Calculated properties

[r2SCAN+rVV10] ZnGeSe2 (P4mm), on the lattice of SnGeSe2: mean nearest-neighbor separation = 2.553 angstrom, avg. NN distance at the Zn site (4 neighbors) = 2.491 angstrom
[SevenNet-0 (machine-learned potential)] IrMoO5 (Amm2): lowest optical phonon frequency at Γ (imaginary shown as negative) = 81.82 cm⁻¹